First-principles data

In the lab, Ti3Sn (DO19, P63/mmc) at ambient pressure shows a = 5.93, c = 4.77 Å. In the lab, Ti3Sn (P63/mmc) at ambient pressure shows a density of 6 g/cm³. With DFT-PBEsol, we obtain for D019 Ti3Sn (P = 6 GPa) an a-axis length of 5.749 angstrom, a lattice parameter c of 4.635 angstrom, a crystal density of 6.567 g/cm^3, an average nearest-neighbor distance of 2.839 angstrom, a minimum first-shell distance around Sn of 2.865 angstrom and a d_max from Sn to its first coordination shell of 2.874 angstrom.

With DFT-PBEsol, we obtain for trigonal ordered GaP0.5Sb0.5 in P3m1 (lattice fixed to that of In2PSb) a C33 of 63.07 GPa, a C44 of 23.89 GPa, a νH of 0.038, a polycrystalline P-wave velocity of 3.642 km/s, a polycrystalline shear wave velocity of 2.525 km/s and a Debye temperature (elastic) of 262.1 K.

With DFT-PBEsol, we obtain for tetragonal NaSr2SiI in P4mm (+1% uniaxial strain parallel to [001]) an a-axis length of 6.075 angstrom, a lattice parameter c of 5.745 angstrom, a crystal density of 2.766 g/cm^3, an average nearest-neighbor distance of 3.027 angstrom, a minimum first-shell distance around Sr of 3.060 angstrom and a d_max from Sr to its first coordination shell of 3.413 angstrom.

With DFT-PBE, we obtain for monoclinic GeSi2O6 in C2 ((100) in-plane biaxial strain of +1.5%) a strain component in the direction normal to (100) of -0.737 %.

With DFT-PBEsol, we obtain for rhombohedral PbSrF4 in R-3m (lattice fixed to that of BaSrF4) a wavenumber of the lowest-lying optical phonon at the Brillouin zone centre (negative if imaginary) of 54.43 cm⁻¹.

With DFT (LDA), we obtain for tetragonal ordered Sn0.2Si0.8C in I-4m2 ((100) biaxial strain, ε∥ = +1.5%, ε⊥ = 0) an average electron effective mass of 0.30 m_e.

Calculations on trigonal GaB2Sb3 in P3m1 with MACE-MPA-0 (machine-learned potential) yield an atomic volume of 21.6 A^3/atom.

Calculations on trigonal ordered Ge0.125Si0.875C in P3m1 with DFT-PBEsol yield an atomic volume of 10.5 A^3/atom.

With MACE-MPA-0 (machine-learned potential), we obtain for monoclinic CoGe an atomic volume of 13.2 A^3/atom.

With DFT-PBEsol, we obtain for tetragonal Fe3Co2Cu7 in P-4m2 a near-Fermi-level density of states (DOS, window half-width ≈ 0.4 eV) of 0.887 states/eV per atom, a degree of spin polarisation around EF of -64.35 % and a highest spin magnetic moment among all atomic sites of 2.620 μ_B.

Calculations on trigonal Ge2Si in P3m1 (+0.75% uniaxial strain parallel to [11-20]) with DFT-PBEsol yield an average Poisson strain of -0.155 %.

Calculations on trigonal ordered CdS0.5Se0.5 in P3m1 with DFT (r2SCAN) yield an a-axis length of 4.254 angstrom, a lattice parameter c of 13.86 angstrom, a crystal density of 5.134 g/cm^3 and an average nearest-neighbor distance of 2.585 angstrom.